With r2SCAN, we obtain for Hf2Ti3Os (P3112) an enthalpy of formation of -0.16 eV atom⁻¹.